crystal  space group  system  functional  electron effective mass [m_e]
Li10SiP2Se12  P4_2mc  -0.5% axial strain in the [100] direction  DFT-HSE06  0.46
ilmenite-type ZnTiO3  -  +1% axial strain in the [0001] direction  revTPSS  2.73
Mg2As2O7  P-1  on the lattice of Mg2V2O7  DFT-PBEsol  0.42
Hg3AsI3  Pm  -  HSE12  0.12
BaSrGe2Se4  P2/m  -  optB88-vdW  0.24
Sr2PI  R-3m  cell parameters taken from Sr2AsI  TASK  0.51
ordered Rb1.5KLi0.5Sb  R-3m  -  DFT-PBEsol  0.13
InO  Immm  -  DFT (LDA)  0.12
Sn3PtS7Te  R3m  +1% axial strain in the [0001] direction  DFT-HSE06  0.49
LiCaLuF6  P3  -  DFT-r2SCAN  0.58
Ag2CdSiSe4  I-42m  -  DFT-HSE06  0.14
ordered Cs0.25Rb0.25K0.5SrBi  I4mm  +1.6% (001) biaxial strain  DFT-r2SCAN  0.19